Calculated properties

rev-vdW-DF2 run on Ru(CO) on Ru(0001) (remark: this method missed its lab check) finished: formation energy (against Ru(s), CH4(g), H2O(g) and H2(g)) = 2.26 eV